Computed values

Within r2SCAN, rhombohedral NdZnPO (R-3m) (absolute temperature 600 K) is found to have a frequency ω at which the normalized cumulative κL of 100 nm grains reaches 50% of 74 cm⁻¹ and a frequency ω at which the normalized cumulative κL of 100 nm grains reaches 90% of 138 cm⁻¹.

Within r2SCAN, wurtz-kesterite Ag2FeSiS4 (absolute temperature 300 K) is found to have a frequency ω at which the normalized cumulative κL of 100 nm grains reaches 50% of 27 cm⁻¹ and a frequency ω at which the normalized cumulative κL of 100 nm grains reaches 90% of 125 cm⁻¹.

Within r2SCAN+U, monoclinic NaFe(SeO4)2 (C2/m) (absolute temperature 300 K) is found to have a frequency ω at which the normalized cumulative κL of 100 nm grains reaches 50% of 68 cm⁻¹ and a frequency ω at which the normalized cumulative κL of 100 nm grains reaches 90% of 253 cm⁻¹.

monoclinic MgCo2V2O8 (C2/m) (absolute temperature 600 K) was studied in r2SCAN+U, where its frequency ω at which the normalized cumulative κL of 100 nm grains reaches 50% equals 92 cm⁻¹ and its frequency ω at which the normalized cumulative κL of 100 nm grains reaches 90% equals 338 cm⁻¹.

Ca3Si9B36C (R3m) (at 600 K) was studied in r2SCAN, where its frequency ω at which the normalized cumulative κL of 100 nm grains reaches 50% equals 128 cm⁻¹ and its frequency ω at which the normalized cumulative κL of 100 nm grains reaches 90% equals 314 cm⁻¹.

Within r2SCAN, hexagonal Nd4MnOSe6 (P6_3mc) (absolute temperature 300 K) is found to have a frequency ω at which the normalized cumulative κL of 100 nm grains reaches 50% of 52 cm⁻¹ and a frequency ω at which the normalized cumulative κL of 100 nm grains reaches 90% of 149 cm⁻¹.

Within r2SCAN+U, huntite-type NdFe3(BO3)4 (absolute temperature 300 K) is found to have a frequency ω at which the normalized cumulative κL of 100 nm grains reaches 50% of 94 cm⁻¹ and a frequency ω at which the normalized cumulative κL of 100 nm grains reaches 90% of 236 cm⁻¹.

Within r2SCAN, trigonal KGaPH (P3m1) (absolute temperature 300 K) is found to have a frequency ω at which the normalized cumulative κL of 100 nm grains reaches 50% of 78 cm⁻¹ and a frequency ω at which the normalized cumulative κL of 100 nm grains reaches 90% of 139 cm⁻¹.

Within r2SCAN, TiO2(B) (absolute temperature 300 K) is found to have a frequency ω at which the normalized cumulative κL of 100 nm grains reaches 50% of 102 cm⁻¹ and a frequency ω at which the normalized cumulative κL of 100 nm grains reaches 90% of 348 cm⁻¹.

monoclinic YAlTe2 (Pm) (absolute temperature 600 K) was studied in r2SCAN+rVV10, where its frequency ω at which the normalized cumulative κL of 100 nm grains reaches 50% equals 63 cm⁻¹ and its frequency ω at which the normalized cumulative κL of 100 nm grains reaches 90% equals 117 cm⁻¹.

Within r2SCAN+U, rhombohedral La2CoFeO6 (R-3) (absolute temperature 300 K) is found to have a frequency ω at which the normalized cumulative κL of 100 nm grains reaches 50% of 99 cm⁻¹ and a frequency ω at which the normalized cumulative κL of 100 nm grains reaches 90% of 336 cm⁻¹.

Within r2SCAN, orthorhombic SrCuScSe3 (Cmcm) (absolute temperature 300 K) is found to have a frequency ω at which the normalized cumulative κL of 100 nm grains reaches 50% of 57 cm⁻¹ and a frequency ω at which the normalized cumulative κL of 100 nm grains reaches 90% of 166 cm⁻¹.